InZr₃C in No. 63, tin-on-indium substitution, 1 in 6 / r2SCAN meta-GGA / average DOS within approximately ±0.4 eV of the Fermi level 0.581 states/eV per atom
GaCuLa in No. 157 / HSE06 hybrid DFT / average DOS within approximately ±0.4 eV of the Fermi level 0.475 states/eV per atom
NiCu₂Pt₆WMo₂ in No. 38 / OFR2 (remark: doubtful: it includes the strain energy of another functional's geometry) / enthalpy of formation -0.26 eV per atom
ZnAuPd₃ in No. 15, (001) surface, 9.0 Å film / SG4 / WF 5.00 eV
Ga₆FeY₂, (111) film, about 15 Å thick (on the ordered crystal's own axes), with In for the outermost Ga / HSE06 hybrid DFT / WF 4.27 eV
BiInTi₄N₂ in No. 187 / r²SCAN+rVV10 / average DOS within approximately ±0.4 eV of the Fermi level 0.604 states/eV per atom
ZnNiBe₆ in No. 166, (112̄0) surface, 9.2 Å film / HSE06 hybrid DFT (remark: doubtful: it includes the strain energy of another functional's geometry) / surface energy γ 1.80 J/m²
corundum-type indium oxide, (112̄0) surface, 11.0 Å film / HISS (remark: doubtful: it includes the strain energy of another functional's geometry) / surface energy γ 1.53 J/m²
BeH2 in I-42d, (110) surface, 5.6 Å film / DFT (PBEsol) / valence band maximum below the vacuum level 7.24 eV
AlZn₃Zr₄ in No. 123 / DFT (PBEsol) / K_0 112 GPa
Sc₈As₃Te₃Se in No. 166, neutral selenium antisite on the arsenic site, 30-atom cell / HSE06 hybrid DFT / average DOS within approximately ±0.4 eV of the Fermi level 0.421 states/eV per atom
InFeTi₂ in No. 123, (110) surface, 8.2 Å film / MS-B86bl / average DOS within approximately ±0.2 eV of the Fermi level 0.907 states/eV per atom